Computed values

Task: estimate the RPBE//rev-vdW-DF2 result for Al(CH3)Cl2 on Al/Rh-terminated RhAl(110) (remark: the same calculation in rev-vdW-DF2 missed its lab check on binding energies; some starts fell apart, so it may be short-lived).
Answer: harmonic Gibbs free energy of adsorption at 10 Pa and 200 °C 0.52 eV, harmonic Gibbs free energy of adsorption at 10 Pa and 300 °C 0.78 eV and harmonic Gibbs free energy of adsorption at 10 Pa and 400 °C 1.03 eV

Task: estimate the r²SCAN+rVV10//rev-vdW-DF2 result for HF adsorbed on Si-terminated tetragonal MoSi2(112) (remark: the same calculation in rev-vdW-DF2 missed its lab check on binding energies).
Answer: harmonic Gibbs free energy of adsorption at 10 Pa and 200 °C 0.63 eV, harmonic Gibbs free energy of adsorption at 10 Pa and 300 °C 0.81 eV and harmonic Gibbs free energy of adsorption at 10 Pa and 400 °C 1.00 eV

Q: What does r²SCAN+rVV10//rev-vdW-DF2 give for dmbd adsorbed on Ru(0001) (dmbd: 2,3-dimethylbutadiene) (remark: the same calculation in rev-vdW-DF2 missed its lab check on binding energies)?
A: The harmonic Gibbs free energy of adsorption at 10 Pa and 200 °C is -1.63 eV, the harmonic Gibbs free energy of adsorption at 10 Pa and 300 °C is -1.33 eV and the harmonic Gibbs free energy of adsorption at 10 Pa and 400 °C is -1.04 eV.

Task: estimate the optB88-vdW//rev-vdW-DF2 result for cyclo[CH2CH2CH2CH2CH2CH2CH2CH2]* on Ir(211) (remark: the same calculation in rev-vdW-DF2 missed its lab check on binding energies).
Answer: harmonic Gibbs free energy of adsorption at 10 Pa and 200 °C 0.13 eV, harmonic Gibbs free energy of adsorption at 10 Pa and 300 °C 0.39 eV and harmonic Gibbs free energy of adsorption at 10 Pa and 400 °C 0.64 eV

Task: estimate the rev-vdW-DF2 result for SiI3OC(CH3)(CHC(CH3)(O))(ads) on IrSi(011) with Si surface termination (axis convention b < a < c) (remark: this method missed its lab check on binding energies; a lower, chelated state may have been missed).
Answer: harmonic Gibbs free energy of adsorption at 10 Pa and 200 °C -0.95 eV, harmonic Gibbs free energy of adsorption at 10 Pa and 300 °C -0.63 eV and harmonic Gibbs free energy of adsorption at 10 Pa and 400 °C -0.30 eV

Task: estimate the r²SCAN+rVV10//rev-vdW-DF2 result for NH3/Mo5Si3(110) (Si-terminated) (remark: the same calculation in rev-vdW-DF2 missed its lab check on binding energies).
Answer: harmonic Gibbs free energy of adsorption at 10 Pa and 200 °C 0.14 eV, harmonic Gibbs free energy of adsorption at 10 Pa and 300 °C 0.36 eV and harmonic Gibbs free energy of adsorption at 10 Pa and 400 °C 0.58 eV

Q: What does optB88-vdW//rev-vdW-DF2 give for TaI4 adsorbed on the N termination of epsilon-TaN(10-11) (remark: the same calculation in rev-vdW-DF2 missed its lab check on binding energies; some starts fell apart, so it may be short-lived)?
A: The harmonic Gibbs free energy of adsorption at 10 Pa and 200 °C is -4.02 eV, the harmonic Gibbs free energy of adsorption at 10 Pa and 300 °C is -3.73 eV and the harmonic Gibbs free energy of adsorption at 10 Pa and 400 °C is -3.44 eV.

Task: estimate the optB88-vdW//rev-vdW-DF2 result for SiF3I on Co/Si-terminated CoSi(100) (remark: the same calculation in rev-vdW-DF2 missed its lab check on binding energies).
Answer: harmonic Gibbs free energy of adsorption at 10 Pa and 200 °C 0.44 eV, harmonic Gibbs free energy of adsorption at 10 Pa and 300 °C 0.69 eV and harmonic Gibbs free energy of adsorption at 10 Pa and 400 °C 0.92 eV

Q: What does rev-vdW-DF2 give for C2H4 on N/Ti-terminated TiN(100) (remark: this method missed its lab check on binding energies)?
A: The harmonic Gibbs free energy of adsorption at 10 Pa and 200 °C is 0.67 eV, the harmonic Gibbs free energy of adsorption at 10 Pa and 300 °C is 0.89 eV and the harmonic Gibbs free energy of adsorption at 10 Pa and 400 °C is 1.10 eV.

Q: What does r²SCAN+rVV10//rev-vdW-DF2 give for CH3CCH on Al/Ir-terminated IrAl(110) (remark: the same calculation in rev-vdW-DF2 missed its lab check on binding energies)?
A: The harmonic Gibbs free energy of adsorption at 10 Pa and 200 °C is -1.68 eV, the harmonic Gibbs free energy of adsorption at 10 Pa and 300 °C is -1.41 eV and the harmonic Gibbs free energy of adsorption at 10 Pa and 400 °C is -1.14 eV.

Q: What does rev-vdW-DF2 give for MoCl5 adsorbed on the Mo(110) surface (remark: this method missed its lab check on binding energies; some starts fell apart, so it may be short-lived)?
A: The harmonic Gibbs free energy of adsorption at 10 Pa and 200 °C is -4.90 eV, the harmonic Gibbs free energy of adsorption at 10 Pa and 300 °C is -4.61 eV and the harmonic Gibbs free energy of adsorption at 10 Pa and 400 °C is -4.33 eV.

Q: What does optB88-vdW//rev-vdW-DF2 give for SiCl3OH/Mo3Si(110) (Si-terminated) (remark: the same calculation in rev-vdW-DF2 missed its lab check on binding energies)?
A: The harmonic Gibbs free energy of adsorption at 10 Pa and 200 °C is 0.63 eV, the harmonic Gibbs free energy of adsorption at 10 Pa and 300 °C is 0.88 eV and the harmonic Gibbs free energy of adsorption at 10 Pa and 400 °C is 1.14 eV.

Task: estimate the r²SCAN+rVV10//rev-vdW-DF2 result for CH3 adsorbed on the Pt(111) surface (remark: the same calculation in rev-vdW-DF2 missed its lab check on binding energies).
Answer: harmonic Gibbs free energy of adsorption at 10 Pa and 200 °C -1.05 eV, harmonic Gibbs free energy of adsorption at 10 Pa and 300 °C -0.82 eV and harmonic Gibbs free energy of adsorption at 10 Pa and 400 °C -0.60 eV

Task: estimate the r²SCAN+rVV10//rev-vdW-DF2 result for SiH3CH2CHCH2 adsorbed on Ni-terminated δ-Ni2Si(100) (axes b < a < c) (remark: the same calculation in rev-vdW-DF2 missed its lab check on binding energies).
Answer: harmonic Gibbs free energy of adsorption at 10 Pa and 200 °C -1.72 eV, harmonic Gibbs free energy of adsorption at 10 Pa and 300 °C -1.42 eV and harmonic Gibbs free energy of adsorption at 10 Pa and 400 °C -1.12 eV

Q: What does rev-vdW-DF2 give for HMe-amd adsorbed on Si-terminated MnP-type RhSi(011) (axes b < a < c) (HMe-amd: N,N'-dimethylacetamidine) (remark: this method missed its lab check on binding energies)?
A: The harmonic Gibbs free energy of adsorption at 10 Pa and 200 °C is -0.70 eV, the harmonic Gibbs free energy of adsorption at 10 Pa and 300 °C is -0.43 eV and the harmonic Gibbs free energy of adsorption at 10 Pa and 400 °C is -0.16 eV.

Q: What does rev-vdW-DF2 give for CH3NCH2/CoSi2(111) (Si-terminated) (remark: this method missed its lab check on binding energies)?
A: The harmonic Gibbs free energy of adsorption at 10 Pa and 200 °C is -0.09 eV, the harmonic Gibbs free energy of adsorption at 10 Pa and 300 °C is 0.19 eV and the harmonic Gibbs free energy of adsorption at 10 Pa and 400 °C is 0.47 eV.

Q: What does optB88-vdW//rev-vdW-DF2 give for SiH3F on Si/Ti-terminated Ti5Si3(0001) (remark: the same calculation in rev-vdW-DF2 missed its lab check on binding energies; the program warned about an electronic state)?
A: The harmonic Gibbs free energy of adsorption at 10 Pa and 200 °C is -1.16 eV, the harmonic Gibbs free energy of adsorption at 10 Pa and 300 °C is -0.90 eV and the harmonic Gibbs free energy of adsorption at 10 Pa and 400 °C is -0.64 eV.

Task: estimate the rev-vdW-DF2 result for CpH adsorbed on Al-terminated Al3Ti(110) (remark: this method missed its lab check on binding energies).
Answer: harmonic Gibbs free energy of adsorption at 10 Pa and 200 °C 0.46 eV, harmonic Gibbs free energy of adsorption at 10 Pa and 300 °C 0.72 eV and harmonic Gibbs free energy of adsorption at 10 Pa and 400 °C 0.98 eV

Task: estimate the rev-vdW-DF2 result for AlH2(CH3) adsorbed on Al/Sc-terminated Al3Sc(111) (remark: this method missed its lab check on binding energies; some starts fell apart, so it may be short-lived).
Answer: harmonic Gibbs free energy of adsorption at 10 Pa and 200 °C -0.72 eV, harmonic Gibbs free energy of adsorption at 10 Pa and 300 °C -0.46 eV and harmonic Gibbs free energy of adsorption at 10 Pa and 400 °C -0.21 eV

Q: What does rev-vdW-DF2 give for MeCpH adsorbed on Sc/Si-terminated ScSi(010) (axes c < a < b) (MeCpH: 1-methylcyclopentadiene) (remark: this method missed its lab check on binding energies)?
A: The harmonic Gibbs free energy of adsorption at 10 Pa and 200 °C is -0.16 eV, the harmonic Gibbs free energy of adsorption at 10 Pa and 300 °C is 0.12 eV and the harmonic Gibbs free energy of adsorption at 10 Pa and 400 °C is 0.40 eV.

Task: estimate the optB88-vdW//rev-vdW-DF2 result for NO on Si-terminated C54-TiSi2(111) (remark: the same calculation in rev-vdW-DF2 missed its lab check on binding energies).
Answer: harmonic Gibbs free energy of adsorption at 10 Pa and 200 °C -1.41 eV, harmonic Gibbs free energy of adsorption at 10 Pa and 300 °C -1.15 eV and harmonic Gibbs free energy of adsorption at 10 Pa and 400 °C -0.89 eV

Task: estimate the r²SCAN+rVV10//rev-vdW-DF2 result for SiBr3I/TaSi2(10-12) (Si-terminated) (remark: the same calculation in rev-vdW-DF2 missed its lab check on binding energies).
Answer: harmonic Gibbs free energy of adsorption at 10 Pa and 200 °C 0.77 eV, harmonic Gibbs free energy of adsorption at 10 Pa and 300 °C 1.04 eV and harmonic Gibbs free energy of adsorption at 10 Pa and 400 °C 1.30 eV

Task: estimate the RPBE//rev-vdW-DF2 result for AlH(CH3)Cl adsorbed on Al/Co-terminated CoAl(110) (remark: the same calculation in rev-vdW-DF2 missed its lab check on binding energies; some starts fell apart, so it may be short-lived).
Answer: harmonic Gibbs free energy of adsorption at 10 Pa and 200 °C -0.65 eV, harmonic Gibbs free energy of adsorption at 10 Pa and 300 °C -0.39 eV and harmonic Gibbs free energy of adsorption at 10 Pa and 400 °C -0.13 eV

Task: estimate the rev-vdW-DF2 result for CH3CH(CH3)NCCH2 on Ni/Si-terminated NiSi(111) (remark: this method missed its lab check on binding energies).
Answer: harmonic Gibbs free energy of adsorption at 10 Pa and 200 °C -1.13 eV, harmonic Gibbs free energy of adsorption at 10 Pa and 300 °C -0.82 eV and harmonic Gibbs free energy of adsorption at 10 Pa and 400 °C -0.51 eV

Q: What does rev-vdW-DF2 give for Rh(acac)3/Rh(211) (acac: acetylacetonate) (remark: this method missed its lab check on binding energies)?
A: The harmonic Gibbs free energy of adsorption at 10 Pa and 200 °C is -1.19 eV, the harmonic Gibbs free energy of adsorption at 10 Pa and 300 °C is -0.84 eV and the harmonic Gibbs free energy of adsorption at 10 Pa and 400 °C is -0.50 eV.

Task: estimate the rev-vdW-DF2 result for SiBr3Cl bound to the Si-terminated (210) face of TiSi (unit cell with b < c < a) (remark: this method missed its lab check on binding energies).
Answer: harmonic Gibbs free energy of adsorption at 10 Pa and 200 °C 0.55 eV, harmonic Gibbs free energy of adsorption at 10 Pa and 300 °C 0.81 eV and harmonic Gibbs free energy of adsorption at 10 Pa and 400 °C 1.06 eV

Q: What does rev-vdW-DF2 give for Al(CH3)ClF/Al3Ta(110) (Al-terminated) (remark: this method missed its lab check on binding energies)?
A: The harmonic Gibbs free energy of adsorption at 10 Pa and 200 °C is -0.71 eV, the harmonic Gibbs free energy of adsorption at 10 Pa and 300 °C is -0.44 eV and the harmonic Gibbs free energy of adsorption at 10 Pa and 400 °C is -0.17 eV.

Task: estimate the rev-vdW-DF2 result for AlBr(N(CH3)2)2 adsorbed on the Al termination of γ-TiAl(110) (remark: this method missed its lab check on binding energies).
Answer: harmonic Gibbs free energy of adsorption at 10 Pa and 200 °C -1.27 eV, harmonic Gibbs free energy of adsorption at 10 Pa and 300 °C -0.95 eV and harmonic Gibbs free energy of adsorption at 10 Pa and 400 °C -0.64 eV

Task: estimate the optB88-vdW//rev-vdW-DF2 result for O2 on Hf/N-terminated HfN(100) (remark: the same calculation in rev-vdW-DF2 missed its lab check on binding energies; the program warned about an electronic state).
Answer: harmonic Gibbs free energy of adsorption at 10 Pa and 200 °C -3.16 eV, harmonic Gibbs free energy of adsorption at 10 Pa and 300 °C -2.91 eV and harmonic Gibbs free energy of adsorption at 10 Pa and 400 °C -2.66 eV

Q: What does optB88-vdW//rev-vdW-DF2 give for Cu(hfac)2 adsorbed on Al-terminated θ-CuAl2(001) (hfac: hexafluoroacetylacetonate) (remark: the same calculation in rev-vdW-DF2 missed its lab check on binding energies)?
A: The harmonic Gibbs free energy of adsorption at 10 Pa and 200 °C is -5.07 eV, the harmonic Gibbs free energy of adsorption at 10 Pa and 300 °C is -4.74 eV and the harmonic Gibbs free energy of adsorption at 10 Pa and 400 °C is -4.42 eV.

Task: estimate the rev-vdW-DF2 result for Al(Me-amd)(C2H5)2 adsorbed on Al-terminated RuAl(100) (Me-amd: N,N'-dimethylacetamidinate) (remark: this method missed its lab check on binding energies).
Answer: harmonic Gibbs free energy of adsorption at 10 Pa and 200 °C -0.14 eV, harmonic Gibbs free energy of adsorption at 10 Pa and 300 °C 0.23 eV and harmonic Gibbs free energy of adsorption at 10 Pa and 400 °C 0.59 eV

Task: estimate the RPBE//rev-vdW-DF2 result for BH3 adsorbed on the W(110) surface (remark: the same calculation in rev-vdW-DF2 missed its lab check on binding energies).
Answer: harmonic Gibbs free energy of adsorption at 10 Pa and 200 °C -1.43 eV, harmonic Gibbs free energy of adsorption at 10 Pa and 300 °C -1.18 eV and harmonic Gibbs free energy of adsorption at 10 Pa and 400 °C -0.93 eV